Simulation summary

4H-SiC, copper-on-silicon substitution, 4H polytype, charge +1, spin 1, on the hexagonal site of Si, about C1 symmetry, nucleus: C with 3 Si at 1.88 to 1.90 Å and 1 Cu at 2.02 Å, 3.27 Å from the atom with the most spin | DD-PBE0 on HSE06 geometries | isotropic ¹³C hyperfine coupling a: 5.25 MHz | axial ¹³C hyperfine coupling b (A∥ = a + 2b): 3.65 MHz | net spin on the atom (in its Voronoi cell): 0.081 electrons
C (#227), vacancy-nitrogen pair (V_C–N_C), charge -1, spin 1, about C3v symmetry, nucleus: C with 3 C at 1.49 to 1.50 Å, with the most spin, mean of 3 alike | r2SCAN on HSE06 geometries (remark: in a test radical the isotropic part was over 25% off the all-electron value) | isotropic ¹³C hyperfine coupling a: 149 MHz | axial ¹³C hyperfine coupling b (A∥ = a + 2b): 28.6 MHz